Calculated properties

Task: estimate the HSE06 result for RbLiGeF6 (P312) (+1% biaxial strain in the (11-20) plane).
Answer: theoretical direct band gap 8.655 eV, optical transition energy (median) 18.46 eV, energy relative to the unstrained structure -0.021 meV per atom and average in-plane stress (tensile positive) 0.501 GPa

Q: What does B3LYP give for CaOF (C2/m, monoclinic)?
A: The theoretical direct band gap is 6.589 eV.

Task: estimate the HSE06+D3 result for C6HI2N3O6 (C2).
Answer: theoretical direct band gap 3.107 eV

Task: estimate the PBEsol result for BaNiO3 (P63mc, hexagonal) (-1% biaxial strain in the (10-10) plane).
Answer: theoretical direct band gap 1.084 eV

Q: What does OFR2 give for RbAsF4 (C2, monoclinic)?
A: The theoretical direct band gap is 4.819 eV.

Q: What does HSE06 give for ordered Ge0.75Si0.25C (P-6m2, hexagonal) (+1% uniaxial strain along [11-20])?
A: The theoretical direct band gap is 2.254 eV.

Q: What does CAM-B3LYP give for Hg3SSe2 (P3m1, trigonal) (+2% uniaxial strain along [0001], other dimensions held)?
A: The theoretical direct band gap is 2.153 eV.

Q: What does DD-r²SCANH give for PSF3 (Pmn21, orthorhombic) (at 2 GPa)?
A: The theoretical direct band gap is 8.610 eV.

In experiments on unstrained SnO2 (P42/mnm), the band gap is 3.47 eV (298 K).
Task: estimate the DD-r²SCANH result for SnO2 (Fd-3m, cubic) (-3.6% uniaxial strain along [110]).
Answer: theoretical direct band gap 5.097 eV

Task: estimate the HSE06 result for In4SiO8 (C2/m, monoclinic) (at 8 GPa).
Answer: theoretical direct band gap 3.188 eV

Q: What does TM give for PbCd4Se5 (Imm2) (-3% uniaxial strain along [001])?
A: The theoretical direct band gap is 1.585 eV.

Task: estimate the HSE06 result for Cs4CdZnGe2 (C2/m) (-1.5% biaxial strain in the (001) plane).
Answer: theoretical direct band gap 0.865 eV